{"compound": "silicon", "space_group": "#227", "system": "ordered alloy with B substituting for 1 of 8 Si atoms, neutral Si7B cell of symmetry P-43m, in tension along [111], other stresses relaxed", "method": "RPBE", "Cauchy stress at 15% tensile strain [GPa]": 19.4, "Cauchy stress at 17.5% tensile strain [GPa]": 20.6, "Cauchy stress at 18.8% tensile strain [GPa]": 20.5, "Cauchy stress at 19.4% tensile strain [GPa]": 20.0}
{"compound": "gallium phosphide", "space_group": "#216", "system": "in tension along [100], other stresses relaxed", "method": "DFT (r2SCAN)", "Cauchy stress at 1% tensile strain [GPa]": 1.07, "Cauchy stress at 2.5% tensile strain [GPa]": 2.73, "Cauchy stress at 5% tensile strain [GPa]": 5.62, "Cauchy stress at 7.5% tensile strain [GPa]": 8.56, "Cauchy stress at 10% tensile strain [GPa]": 11.5, "Cauchy stress at 12.5% tensile strain [GPa]": 14.4}
{"compound": "aluminum nitride", "space_group": "#186", "system": "wurtzite structure, in uniaxial strain normal to (10-10), lateral lattice held", "method": "DFT (PBEsol)", "Cauchy stress at 1.2% tensile strain [GPa]": 4.48, "Cauchy stress at 3% tensile strain [GPa]": 10.9, "Cauchy stress at 6% tensile strain [GPa]": 20.7, "Cauchy stress at 9% tensile strain [GPa]": 29.4, "Cauchy stress at 12% tensile strain [GPa]": 36.6, "Cauchy stress at 15% tensile strain [GPa]": 42.1}
{"compound": "nickel monoaluminide", "space_group": "#221", "system": "in tension along [111], other stresses relaxed", "method": "RPBE", "remark": "past the first instability in r2SCAN", "Cauchy stress at 15% tensile strain [GPa]": 19.0, "Cauchy stress at 17.5% tensile strain [GPa]": 19.5, "Cauchy stress at 20% tensile strain [GPa]": 19.9, "Cauchy stress at 22.5% tensile strain [GPa]": 20.0, "Cauchy stress at 25% tensile strain [GPa]": 20.1, "Cauchy stress at 27.5% tensile strain [GPa]": 19.9}
{"compound": "tantalum nitride", "space_group": "#187", "system": "WC-type structure, under a constant hydrostatic tension of 2 GPa, in tension along [2-1-10], other stresses relaxed, stress and strain counted from the hydrostatic state", "method": "RPBE", "Cauchy stress at 1% tensile strain [GPa]": 5.07, "Cauchy stress at 2.5% tensile strain [GPa]": 12.3, "Cauchy stress at 5% tensile strain [GPa]": 23.2, "Cauchy stress at 7.5% tensile strain [GPa]": 32.2, "Cauchy stress at 10% tensile strain [GPa]": 39.6, "Cauchy stress at 12.5% tensile strain [GPa]": 45.6}
{"compound": "boron nitride", "space_group": "#216", "system": "in tension along [100], other stresses relaxed", "method": "DFT (r2SCAN)", "remark": "past the first instability in r2SCAN", "Cauchy stress at 27.5% tensile strain [GPa]": 164.0, "Cauchy stress at 30% tensile strain [GPa]": 171.6, "Cauchy stress at 32.5% tensile strain [GPa]": 177.8, "Cauchy stress at 35% tensile strain [GPa]": 182.7, "Cauchy stress at 37.5% tensile strain [GPa]": 186.3, "Cauchy stress at 40% tensile strain [GPa]": 188.6}
{"compound": "silicon nitride", "space_group": "#176", "system": "β-Si3N4-type structure, in uniaxial strain normal to (11-20), lateral lattice held", "method": "RPBE", "Cauchy stress at 18% tensile strain [GPa]": 49.6, "Cauchy stress at 19.3% tensile strain [GPa]": 49.9, "Cauchy stress at 21% tensile strain [GPa]": 49.2, "Cauchy stress at 24% tensile strain [GPa]": 36.9}
{"compound": "germanium", "space_group": "#227", "system": "under a constant hydrostatic pressure of 8 GPa, in tension along [111], other stresses relaxed, stress and strain counted from the hydrostatic state", "method": "DFT (PBEsol)", "Cauchy stress at 15% tensile strain [GPa]": 18.4, "Cauchy stress at 17.5% tensile strain [GPa]": 19.0, "Cauchy stress at 18.7% tensile strain [GPa]": 19.0, "Cauchy stress at 20% tensile strain [GPa]": 19.0, "Cauchy stress at 21.2% tensile strain [GPa]": 18.5, "Cauchy stress at 22.5% tensile strain [GPa]": 17.7}
{"compound": "copper", "space_group": "#225", "system": "in uniaxial strain normal to (110), lateral lattice held", "method": "RPBE", "Cauchy stress at 1.2% tensile strain [GPa]": 2.24, "Cauchy stress at 3% tensile strain [GPa]": 5.13, "Cauchy stress at 6% tensile strain [GPa]": 8.83, "Cauchy stress at 9% tensile strain [GPa]": 11.4, "Cauchy stress at 12% tensile strain [GPa]": 13.2}
{"compound": "tantalum", "space_group": "#229", "system": "under a constant hydrostatic pressure of 4 GPa, in tension along [111], other stresses relaxed, stress and strain counted from the hydrostatic state", "method": "DFT (r2SCAN)", "remark": "the structure may change to another form before the highest stress; past the first instability in r2SCAN", "Cauchy stress at 37.5% tensile strain [GPa]": 32.7, "Cauchy stress at 40% tensile strain [GPa]": 32.2, "Cauchy stress at 42.5% tensile strain [GPa]": 30.3}
{"compound": "silicon carbide", "space_group": "#216", "system": "in tension along [100], other stresses relaxed", "method": "DFT (PBEsol)", "Cauchy stress at 30% tensile strain [GPa]": 90.7, "Cauchy stress at 32.5% tensile strain [GPa]": 92.2, "Cauchy stress at 35% tensile strain [GPa]": 91.7, "Cauchy stress at 37.5% tensile strain [GPa]": 89.7}
{"compound": "InP", "space_group": "F-43m", "system": "in tension along [221], other stresses relaxed", "method": "DFT (r2SCAN)", "Cauchy stress at 15% tensile strain [GPa]": 11.2, "Cauchy stress at 17.5% tensile strain [GPa]": 11.9, "Cauchy stress at 20% tensile strain [GPa]": 12.2, "Cauchy stress at 22.5% tensile strain [GPa]": 11.8}